DFT results

r2SCAN predicts that the orthorhombic ordered W₀.₇₅Mo₀.₂₅(101) surface [Immm] (W-terminated, with W and Mo beneath and, on the other side, W-terminated, with Mo beneath) has an average surface energy of 3.91 J m-2 and a mean tensile surface stress averaged over in-plane directions of 3.5 N/m.

r2SCAN predicts that the orthorhombic BiMg₅Y₆(001) surface [Immm] (Y₂Mg-terminated, with Mg beneath and, on the other side, Y₂MgBi-terminated, with Y₂Mg beneath) has an average surface energy of 0.92 J m-2 and a mean tensile surface stress averaged over in-plane directions of 0.6 N/m.

r2SCAN predicts that the tetragonal InRuSc₂(101) surface [P4/mmm] (In-terminated, with Sc beneath and, on the other side, Sc-terminated, with Ru beneath) has an average surface energy of 1.78 J m-2 and a mean tensile surface stress averaged over in-plane directions of 1.6 N/m.

r2SCAN predicts that the rhombohedral AlAsGaP(011̄8) surface [R3m] (AlAsGaP-terminated, with AlAsGaP beneath) has an average surface energy of 0.86 J m-2, an empty surface state depth below E_C of 0.39 eV and a mean tensile surface stress averaged over in-plane directions of 0.6 N/m.

r2SCAN gives the orthorhombic LaN₂OTa(010) surface [Fmmm] (O-terminated, with Ta₂N₂ beneath and, on the other side, La₂N₂-terminated, with O beneath) an average surface energy of 1.52 J m-2, an E_SS − E_V (filled surface states) of 0.31 eV and a mean tensile surface stress averaged over in-plane directions of 1.2 N/m.

r2SCAN gives the (110) surface of V7Ge [Pm-3] (ending in 2 V over VGe and, on the other side, ending in 2 V over 2 V and VGe) an average surface energy of 2.91 J m-2 and a mean tensile surface stress averaged over in-plane directions of 1.3 N/m.

r2SCAN predicts that the L21 AlCo₂Ta(111) surface (Al-terminated, with Co beneath and, on the other side, Co-terminated, with Ta beneath) has an average surface energy of 3.03 J m-2 and a mean tensile surface stress averaged over in-plane directions of 1.6 N/m.

r2SCAN gives the orthorhombic Bi₃O₇Ti(111) surface [C222₁] (O-terminated, with O and Bi₂O beneath and, on the other side, Ti-terminated, with O beneath) an average surface energy of 0.52 J m-2 and a mean tensile surface stress averaged over in-plane directions of 0.4 N/m.

r2SCAN+rVV10 predicts that the monoclinic Ba₁₂FeS₂₀Si₃(100) surface [Pm] (S-terminated, with Si (out of SiS₂), 3 S (out of SiS₃) and Ba beneath and, on the other side, S-terminated, with Si (out of SiS₃), 2 S (out of SiS₂), S and Ba beneath) has an average surface energy of 0.76 J m-2 and a mean tensile surface stress averaged over in-plane directions of -0.1 N/m.

r2SCAN gives the hexagonal AlGaSr(0001) surface [P6̄m2] (Sr-terminated, with GaAl beneath and, on the other side, GaAl-terminated, with Sr beneath) an average surface energy of 1.01 J m-2 and a mean tensile surface stress averaged over in-plane directions of -0.6 N/m.

r2SCAN gives the (10-10) surface of ScRu6P4 [P-6m2] (ending in half a plane of Ru over 2 P and, on the other side, ending in half a plane of Ru over 2 Ru) an average surface energy of 2.39 J m-2 and a mean tensile surface stress averaged over in-plane directions of 1.7 N/m.

r2SCAN gives the hexagonal B₂Rh₆Sn₅(112̄0) surface [P6̄2m] (terminated by a half-occupied layer of Sn, with 2 Sn beneath and, on the other side, terminated by a half-occupied layer of Sn, with Sn₂B₂ beneath) an average surface energy of 1.24 J m-2 and a mean tensile surface stress averaged over in-plane directions of 0.6 N/m.

r2SCAN predicts that the (11-20) surface of Fe6Ge2B [P-62m] (ending in Fe over 2 Fe and Ge2B and, on the other side, ending in Fe over 2 Fe) has an average surface energy of 1.88 J m-2 and a mean tensile surface stress averaged over in-plane directions of 2.2 N/m.

r2SCAN+rVV10 gives the (001) surface of La6P3SeS2 [C2/m] (ending in P over La and Se and, on the other side, ending in La over S) an average surface energy of 1.53 J m-2 and a mean tensile surface stress averaged over in-plane directions of 0.2 N/m.

r2SCAN predicts that the hexagonal Ga₂S₃(101̄1) surface [P6₁] (terminated by a half-occupied layer of S, with 2 Ga beneath and, on the other side, terminated by a half-occupied layer of S, with 2 S beneath) has an average surface energy of 0.58 J m-2 and a mean tensile surface stress averaged over in-plane directions of 0.1 N/m.

r2SCAN predicts that the (10-11) surface of Ba4ZrO6 [R-3c] (ending in O over Zr and, on the other side, ending in O over Ba) has an average surface energy of 0.86 J m-2, an E_SS − E_V (filled surface states) of 0.40 eV, an empty surface state depth below E_C of 1.05 eV and a mean tensile surface stress averaged over in-plane directions of -0.7 N/m.

r2SCAN predicts that the (101) surface of YZn12 [I4/mmm] (ending in half a plane of Zn over Zn and 4 Zn and, on the other side, ending in half a plane of Zn over YZn4) has an average surface energy of 1.10 J m-2 and a mean tensile surface stress averaged over in-plane directions of 0.8 N/m.

r2SCAN gives the cubic MnN(100) surface [F4̄3m] (terminated by a half-occupied layer of N, with Mn, pattern: 1 of 2 that end so beneath) an average surface energy of 2.00 J m-2 and a mean tensile surface stress averaged over in-plane directions of -0.4 N/m.

r2SCAN gives the (101) surface of Sr2NiPt3Al4 [P-4m2] (ending in 2 Sr over PtAl and, on the other side, ending in NiAl over PtAl) an average surface energy of 1.20 J m-2 and a mean tensile surface stress averaged over in-plane directions of 0.8 N/m.

r2SCAN+rVV10 predicts that the chalcopyrite As₂CdSn(001) surface (CdSn-terminated, with 2 As beneath and, on the other side, terminated by 2 As, with CdSn beneath) has an average surface energy of 0.82 J m-2 and a mean tensile surface stress averaged over in-plane directions of 0.8 N/m.

r2SCAN gives the hexagonal InIrTb(0001) surface [P6̄2m] (Ir₂In₃-terminated, with Tb₃Ir beneath and, on the other side, Tb₃Ir-terminated, with Ir₂In₃ beneath) an average surface energy of 1.40 J m-2 and a mean tensile surface stress averaged over in-plane directions of 0.7 N/m.

r2SCAN predicts that the hexagonal Cd₂Gd(0001) surface [P6/mmm] (Gd-terminated, with 2 Cd beneath and, on the other side, terminated by 2 Cd, with Gd beneath) has an average surface energy of 0.95 J m-2 and a mean tensile surface stress averaged over in-plane directions of 0.2 N/m.

r2SCAN predicts that the tetragonal AgCuZn₂(001) surface [P4/mmm] (Ag-terminated, with Zn beneath and, on the other side, Zn-terminated, with Cu beneath) has an average surface energy of 1.15 J m-2 and a mean tensile surface stress averaged over in-plane directions of 1.7 N/m.

r2SCAN+rVV10 predicts that the monoclinic AlGaTe₃(110) surface [Cc] (Te-terminated, with Ga beneath and, on the other side, Te-terminated, with Te and Ga beneath) has an average surface energy of 0.61 J m-2 and a mean tensile surface stress averaged over in-plane directions of 0.2 N/m.

r2SCAN gives the cubic GeNi₂Zn₃(110) surface [Fd3̄m] (NiZn₂-terminated, with Ge beneath and, on the other side, Ni₂Zn₂Ge-terminated, with NiZn₂ beneath) an average surface energy of 1.43 J m-2 and a mean tensile surface stress averaged over in-plane directions of 1.4 N/m.

r2SCAN predicts that the monoclinic B₆Gd₂Re₃(001) surface [C2/c] (terminated by a half-occupied layer of Re, with Gd beneath) has an average surface energy of 2.68 J m-2 and a mean tensile surface stress averaged over in-plane directions of 1.6 N/m.

r2SCAN gives the tetragonal Al₈GdMn₄(110) surface [I4/mmm] (terminated by 2 Al, with 2 Al and 2 Mn beneath and, on the other side, GdMn₂-terminated, with 2 Al beneath) an average surface energy of 1.71 J m-2 and a mean tensile surface stress averaged over in-plane directions of 0.6 N/m.

r2SCAN gives the orthorhombic Fe₅Ga₃(110) surface [Cmmm] (FeGa-terminated, with FeGa and 2 Fe beneath and, on the other side, FeGa-terminated, with 2 Fe beneath) an average surface energy of 1.72 J m-2 and a mean tensile surface stress averaged over in-plane directions of 2.3 N/m.

r2SCAN predicts that the orthorhombic Mn₅Si(010) surface [Cmmm] (Si-terminated, with Mn beneath and, on the other side, terminated by 2 Mn, with 2 Mn and Mn beneath) has an average surface energy of 1.86 J m-2 and a mean tensile surface stress averaged over in-plane directions of 1.1 N/m.

r2SCAN predicts that the (101) surface of FeCo2Ge2 [Pmma] (ending in half a plane of Ge over FeCo and, on the other side, ending in half a plane of Ge over Ge and Co) has an average surface energy of 1.82 J m-2 and a mean tensile surface stress averaged over in-plane directions of 0.9 N/m.

r2SCAN predicts that the cubic HfIrMgRh(111) surface [F4̄3m] (Mg-terminated, with Ir beneath and, on the other side, Rh-terminated, with Hf beneath) has an average surface energy of 2.32 J m-2 and a mean tensile surface stress averaged over in-plane directions of 2.2 N/m.

r2SCAN gives the tetragonal CuPrSb₂(001) surface [P4/nmm] (terminated by 2 Sb, with Pr beneath and, on the other side, Pr-terminated, with Sb beneath) an average surface energy of 1.06 J m-2 and a mean tensile surface stress averaged over in-plane directions of -0.7 N/m.